Computed values

| Formula | Space group | Functional | Bulk modulus B [GPa] |
|---|---|---|---|
| YAuSn | P6_3mc | r2SCAN meta-GGA | 86 |
| In3GaP4 | P-43m | r2SCAN meta-GGA | 72 |
| HfCoPt2 | P4/mmm | r2SCAN meta-GGA | 218 |
| ZrTi5 | P-62m | r2SCAN meta-GGA | 111 |
| Ti3Te | P21/m | r2SCAN meta-GGA | 98 |
| Tm4RhIn | F-43m | r2SCAN meta-GGA | 71 |
| Ho2Ru3Ge5 | Ibam | r2SCAN meta-GGA | 151 |
| Nd2Bi | I4/mmm | r2SCAN+rVV10 | 58 |